First-principles data

calcium titanate (CaTiO₃) [R3c] | MACE-MPA-0 (machine-learned potential) | energy of formation -3.29 eV/atom; vs experiment: CaTiO3 (orthorhombic perovskite, Pnma): formation enthalpy = -1660.6 kJ/mol (298 K)
KGaGe [P63/mmc] | PBEsol | energy of formation -0.20 eV/atom
GeLaRu [P6₃/mmc] | MACE-MPA-0 (machine-learned potential) | energy of formation -0.57 eV/atom
AlMoTaTi [F4̄3m] | SOGGA | energy of formation -0.21 eV/atom
CNSi₂Ti₄ [P3̄m1] | optB86b-vdW | energy of formation -1.10 eV/atom
Ag₄Al [I4/m] | r²SCAN | energy of formation -0.03 eV/atom
AsIn₃PSb [P3m1] | PBEsol | energy of formation -0.12 eV/atom
Bi₂KNaSn₂ [P4mm] | AM05 | energy of formation -0.14 eV/atom
Ba₂PbZn [Fm3̄m] | SevenNet-0 (machine-learned potential) | energy of formation -0.45 eV/atom
Al₂HfZn [P4/mmm] | revTPSS | energy of formation -0.40 eV/atom
CdRhRuSn [F4̄3m] | RPA@r2SCAN | energy of formation -0.23 eV/atom
CaMg₄Si₂Sn₂Sr [Amm2] | HSE06 | energy of formation -0.36 eV/atom